Computed values

non-crystalline TiSi2O6, one H2 molecule, lowest-energy interstitial site of one cell, centre 3.01 Å from the nearest pristine host atom, shortest contact with the host H···O 2.72 Å / r²SCAN on r²SCAN+rVV10 geometries (remark: not checked against measurements; a learned potential made the glass) / incorporation energy E_inc (free-gas reference, negative means bound) -0.05 eV
Si in place of Ti in the a-HfO2 stack between TiN(001) electrodes, with an added 5.2 O/nm², interface 1, 0.9 Å from the electrode's outermost plane, site bonded to 5 N and 1 O, 8.6×10¹³ /cm² / PBEsol (remark: one site in one model; the defect moves or rebonds away from this site; includes another atom's leaving its site; not checked against measurements) / formation energy E_f with E_F set by the electrode (Si and hcp Ti references) 1.18 eV
ZnInGaO4 [R3m], Er on the Zn site, ordered approximant, net defect charge +1 e / r2SCAN / separation between the erbium atom and each of its 4 nearest oxygen atoms 2.12 angstrom / harmonic erbium–oxygen stretch constant for the 4 closest oxygen atoms 10.1 eV/Å² / distance between Er and its 5th closest O neighbour 2.38 angstrom / spring constant along the line from erbium to the 5th closest oxygen atom 1.6 eV/Å²
the gas-phase ion-pair formation e⁻ + EtPO3H2 → CH3CH2P(O)OH⁺ + OH⁻ + e⁻, parent molecule: ethylphosphonic acid / PBE0-D3(BJ)//ωB97X-D3(BJ) (remark: not checked against measurements) / 0 K thermochemical threshold energy 10.77 eV
copper (111) surface, bare before adsorption, with 1.5 × 10¹⁴ Br atoms/cm² adsorbed, reaction HBr(g) → Br(surface) + 1/2 H2(g), in-plane supercell area: 0.66 nm2 / r²SCAN+rVV10 (remark: this method missed its lab check) / mean reaction energy between zero coverage and this coverage -1.65 eV
bare GaAs(110) surface, Ga atom (in C2H6Ga; bonded to 2 C, and to As of the surface) of reacted GaMe3 (split into C2H6Ga (on As) and CH3 (on Ga)), θ = 0.74 nm⁻² / r²SCAN+rVV10 (remark: other products may be lower) / distance from Ga to its nearest bonded C neighbour 1.95 angstrom / maximum Ga–C bond length 1.96 angstrom / distance from adsorbate Ga to the bonded surface As atom 2.43 angstrom / height above the topmost non-hydrogen atom of the adsorbate-free surface 1.3 angstrom
(11-20)-oriented 180° domain wall in Al0.875B0.125N with the wurtzite structure, armchair inversion domain boundary, single random configuration of 240 sites / r²SCAN+rVV10 / a-axis length of the single-domain crystal 3.040 angstrom / unit-cell edge c of a single domain 4.874 angstrom
SiBr3CH3 on Si-terminated Mo3Si(110) / rev-vdW-DF2 (remark: an adsorbed state has a lower form, perhaps behind a barrier) / change in zero-point energy upon adsorption 0.01 eV / Bader net charge Q_ads 0.00 e / adsorption-induced work function shift Δφ for a surface area of 1.35 nm² per adsorbate -0.58 eV / highest adsorbate normal-mode frequency (harmonic approximation) 3034 cm⁻¹
bare (0001) face of ruthenium, reaction Ru(EtCp)2 → C14H17Ru* + H* (by C-H scission; Ru(EtCp)2 = bis(ethylcyclopentadienyl)ruthenium) at a full inhibitor layer of iodoethane (bound by EtI → C2H4* + I* + ½ H2; 2.5 per nm²), A = 1.57 nm², P = 10 Pa / transition-state theory on optB88-vdW//r²SCAN+rVV10 (remark: not checked against measurements; assumes that the H is carried off; the inhibitors move aside, over an unknown barrier; with estimated vibrations) / log10 of the net rate per site in s⁻¹ at 150 °C, ignoring competing reactions -4.0 / log10 of the net rate per site in s⁻¹ at 250 °C, ignoring competing reactions -3.6 / log10 of the net rate per site in s⁻¹ at 350 °C, ignoring competing reactions -3.2
gas-phase dissociative ionization e⁻ + AlMe3(NH3) → AlMe3 + NH3⁺ + 2 e⁻ / CCSD(T)//ωB97X-D3(BJ) (remark: not checked against measurements) / 0 K thermochemical threshold energy 11.13 eV
polar o-ZrO2 (Pca2_1) with a cation sublattice that is 12.5% Nb and 3.12% vacant, the vacancies compensating the Nb, unstressed, one Zr27Nb4O64 special quasi-random structure, single-domain, long axis labelled 1, positive 3 along the polarization relative to the fluorite parent phase / r2SCAN (remark: not checked against measurements) / e33 piezoelectric coefficient -1.86 C/m² / e31 piezoelectric coefficient -3.34 C/m² / e32 piezoelectric coefficient -2.59 C/m² / e15 piezoelectric coefficient -0.45 C/m² / e24 piezoelectric coefficient 0.55 C/m²
an isolated pair of neutral Y and Ir atoms, lowest electronic state found, classical scattering by the repulsive part of the potential, by centre-of-mass energy / scalar-relativistic r²SCAN (remark: not checked against measurements) / momentum-transfer cross section at 100 eV 4.81 Å² / momentum-transfer cross section at 300 eV 3.26 Å² / momentum-transfer cross section at 1000 eV 1.93 Å² / momentum-transfer cross section at 3000 eV 1.07 Å²
intermediate in the aqueous cleavage of the Si-H bond of SiH(GeH3)F-H (a cluster model of SiGe) by F⁻, 3 further explicit waters, etchant at 1 mol/L, associative path; at this point: adduct / ωB97M-V/SMD//B3LYP-D4 / Si–H(leaving group) Wiberg bond index 0.90 / q_IAO(central Si) 1.00 e / IAO charge q(H) of the leaving atom -0.20 e
H/Si(111) (initially one H atop each surface Si) with 7.8 × 10¹⁴ cm⁻² of the H replaced by Cl, recoil ejection of SiCl from the surface, center-of-mass impulse on SiCl along the outward normal, with its Si atom 2.06 Å below the highest atom and 3 Si-Si bonds to the substrate, cell area 1.15 nm², T = 0 K / r²SCAN+rVV10 on r²SCAN geometries (remark: the same calculation in r2SCAN missed its lab check on differences between elements' cohesive energies) / neutral SiCl removal energy at frozen geometry 6.44 eV
amorphous In-Ga-Zn oxide (In:Ga:Zn = 1:1:2), In atom (neighbours O at 2.09, 2.09, 2.28 and 2.34 Å; nearest metal Zn at 3.00 Å; 1.6 Å from the defect) with the most spin in its sphere at an O vacancy holding one H (charge 0; as H on metal; the missing O was bonded to 1 In and 2 Zn; nearest metals In at 1.6 Å, Zn at 2.2 Å, Zn at 2.4 Å, Zn at 3.1 Å and Ga at 3.4 Å) / r2SCAN (remark: a learned potential made the glass; it may ionize in a larger cell; this form is never the stable one in HSE06) / s-projected atomic spin population (PAW sphere) 0.105 electrons / α minus β p-electron population in the atom's PAW sphere 0.066 electrons / n_d↑ − n_d↓ in the atom's PAW sphere 0.009 electrons
the aqueous oxidation of the Ge-Ge bond of GeH(GeH3)F-GeH3 (a cluster model of germanium) by peracetic acid, 3 further explicit waters, etchant at 1 mol/L, multistep oxidation / ωB97M-V/C-PCM//B3LYP-D4 (remark: this method missed its lab check; in ωB97M-V/SMD it lies below a neighboring minimum, so is no barrier from that side) / Gibbs free energy of the first transition state (Ge-O bond formation and 2 H transfers) relative to the separated reactants at 25 °C 64.2 kJ/mol
decomposition of surface-bound CH3NH2 to surface-bound CH3 and NH2 on aluminum-terminated Al3Ti(110) / r²SCAN+rVV10//rev-vdW-DF2 (remark: not checked against measurements) / ΔE_rxn (species adsorbed separately) -0.56 eV
surface reaction cyclo[CH(CH3)CH2CH2CH2CH2CH2](ads) → cyclo[C(CH3)CH2CH2CH2CH2CH2](ads) + H(ads) on Mo(110) / harmonic transition-state theory on rev-vdW-DF2 (remark: this method missed its lab check on barriers) / 200 °C forward rate constant, log10(k/s⁻¹) 4.2 / 300 °C forward rate constant, log10(k/s⁻¹) 5.7 / 400 °C forward rate constant, log10(k/s⁻¹) 6.7 / log10 of the backward rate constant in site⁻¹ s⁻¹ at 300 °C and unit coverages 4.7 / log10 of the reaction probability per gas-surface collision at 300 °C -4.0
the reaction Ta(CH3)3Cl2* → Ta(CH2)(CH3)2Cl2* + H* on N-terminated ε-TaN(10-11) / optB88-vdW//rev-vdW-DF2 (remark: the same calculation in rev-vdW-DF2 missed its lab check; it probably has a faster way to split) / E_TS − E_IS, with the adsorbed reactant as initial state 0.42 eV / transition-state level on the energy profile, with the gas-phase reactant as zero -3.09 eV
near-interface oxygen vacancy in a-SiO2/a-InGaZnO4, structural model 2, 2.3 Å from interface 1 in a-InGaZnO4, coordinated by 1 Ga, 1 In and 1 Zn, E_F at the a-InGaZnO4 VBM, chemical potential referenced to O2 molecules / HSE06 (remark: one site in one model; the defect moves or rebonds away from this site; not converged with the cell's size; an unsure charge correction; a lower structure may be missing; not checked against measurements) / defect formation energy in charge state +2 -2.72 eV
gas-phase reaction Mg(SH)2 → Mg(SH) + SH / a collision-limit estimate on r²SCAN-D4//PBE0-D3(BJ) (remark: not checked against measurements) / common logarithm of an upper bound on the high-pressure-limit rate constant in s⁻¹ at 200 °C -20.1 / common logarithm of an upper bound on the high-pressure-limit rate constant in s⁻¹ at 300 °C -13.6 / common logarithm of an upper bound on the high-pressure-limit rate constant in s⁻¹ at 400 °C -9.1
wurtzite CoO(0001) with 5.7 bridging OH per nm² (a model of native cobalt oxide), reaction Ru(EtCp)2 → C14H17Ru* + H* (by C-H scission, and then H2O leaves to the gas; Ru(EtCp)2 = bis(ethylcyclopentadienyl)ruthenium) at a full inhibitor layer of acetic acid (bound by AcOH + OH* → C2H3O2* + H2O; 5.7 per nm²), less one molecule per cell,, A = 1.40 nm², P = 10 Pa / transition-state theory on r²SCAN+rVV10 (remark: not checked against measurements; with estimated vibrations) / Arrhenius activation energy at 250 °C, relative to the adsorbed state 1.52 eV / log10 of the frequency factor for reaction of the adsorbed molecule in s⁻¹ at 250 °C 12.7 / decadic logarithm of the rate coefficient in s⁻¹ for reaction out of the adsorbed state at 250 °C -1.9 / log10 k_r (reverse reaction, k_r in s⁻¹) at 250 °C 11.8 / Arrhenius activation energy for product desorption into the gas phase at 250 °C 1.22 eV / log10(A_des / s⁻¹) for the gaseous product at 250 °C 17.1
amorphous indium gallium zinc oxide with an atomic ratio of In:Ga:Zn = 10:1:1, O atom (neighbours Ga at 1.85 Å (which has 4 O), In at 2.04 Å (5 O), In at 2.22 Å (5 O); 2.87 Å from the defect) at an O vacancy (charge +2; the missing O was bonded to 3 In; nearest metals In at 2.3 Å, In at 2.5 Å, In at 3.0 Å, In at 3.2 Å and In at 3.5 Å), broadened by 1 eV, energy scale aligned to the experimental peak of ZnO / r²SCAN with a full core hole (remark: not checked against measurements; a learned potential made the glass) / O K-edge XAS peak cross-section (1st of 3 peaks) 0.75 Mb / O K-edge absorption cross section at the 2nd of 3 peaks 0.73 Mb / absolute height of the 3rd of 3 oxygen K-edge absorption peaks 0.79 Mb
gas-phase reaction InH2(SH) → InH2 + SH / ωB97M(2)//PBE0-D3(BJ) (remark: not checked against measurements) / enthalpy of bond dissociation at 298 K 334.1 kJ/mol
wurtzite GaN co-doped with Li (12.5% of cation sites) and P (12.5% of cation sites), relaxed lattice parameters and positions (zero stress), one Ga36Li6P6N48 SQS, no configurational averaging / HSE06 (remark: not checked against measurements) / electromechanical coupling coefficient k_t² 0.2 %
β-ZrF4(100) surface, reaction Zr(CH3)2* + F* + CH4(g) → Zr(CH3)3* + HF(g) at a top Zr atom (originally bonded to 6 F), in-plane supercell area: 1.54 nm2 / ωB97M-V//r²SCAN+rVV10 (remark: not checked against measurements) / ΔE_uptake of the ligand 3.06 eV
gas-phase dissociative electron attachment e⁻ + Cu(acac)(CNMe) → Cu(acac)⁻ + CNMe, CNMe: methyl isocyanide, acac: acetylacetonato / ωB97M-V//ωB97X-D3(BJ) (remark: not checked against measurements) / 0 K thermochemical threshold energy 1.37 eV
amorphous indium gallium zinc oxide with an atomic ratio of In:Ga:Zn = 2:3:1, O atom (bonded to 2 In and 1 Ga; 3.30 Å from the defect) at an O vacancy (charge 0; the missing O was bonded to 1 In and 3 Ga; nearest metals In at 1.8 Å, Ga at 2.0 Å, Ga at 2.3 Å, Ga at 2.3 Å and Zn at 3.5 Å) / r2SCAN (remark: such values missed their lab check; a learned potential made the glass) / NQCC C_Q for ¹⁷O 5.26 MHz / electric field gradient asymmetry parameter 0.50
Cu on Ti's site in amorphous TiN, mean over sites / RPBE on r²SCAN geometries (remark: not checked against measurements; a learned potential made the glass; sites were chosen for an easy hop of the host's atom) / dopant–vacancy pair binding energy, adjacent Ti vacancy, positive if attractive -0.19 eV
H2O2 adsorbed on α-cristobalite SiO2(101) with 4.9 × 10¹⁴ single silanols per cm², not dissociated, surface concentration 0.61E14 cm-2 / r²SCAN+rVV10 / shortest H···acceptor distance in an O-H···O hydrogen bond from the adsorbate 1.66 angstrom / maximum change in O–H bond length upon adsorption 0.028 angstrom / maximum change in O–O bond length upon adsorption -0.002 angstrom
hydrogenated amorphous silicon nitride (SiN:H) with 20% H (modelled as Si44N62H26), reaction Si-H + CH3OH → Si-OCH3 + H2 of one molecule with one Si-H bond, at one 1.47 Å bond picked as typical, with the attacked Si bonded to H at 1.47, N at 1.69, N at 1.70 and N at 1.71 Å, and the leaving H to 1 Si / PBE0-D3(BJ) on r²SCAN+rVV10 geometries (remark: the same calculation in r2SCAN+rVV10 missed its lab check on reaction energies; the glass is a bond-switching model) / final-state energy relative to the free reactant molecule and pristine glass (by-product in the gas phase, negative if exoergic) -0.45 eV
4-layer stack of InSe in AbbA BccB CaaC AbbA stacking, stacking order: bottom → top, anions: uppercase, applied field: D/ε0 out of plane, positive direction: up, geometry: fixed, step: top vacuum − bottom vacuum, bare field drop: excluded / r²SCAN+rVV10 (remark: not checked against measurements) / electrostatic potential jump at a displacement field of -2 V/nm -5779.0 mV / electrostatic potential jump at a displacement field of -1 V/nm -2891.4 mV / electrostatic potential jump at a displacement field of -0.4 V/nm -1156.9 mV / electrostatic potential jump at a displacement field of 0 V/nm -1.8 mV / electrostatic potential jump at a displacement field of 0.4 V/nm 1153.3 mV / electrostatic potential jump at a displacement field of 1 V/nm 2887.3 mV